[PBEsol + non-self-consistent spin-orbit coupling on rescaled r2SCAN geometries] HfSi₂ [Cmcm, #63]: bulk density of states at the Fermi energy = 0.231 states/(eV atom)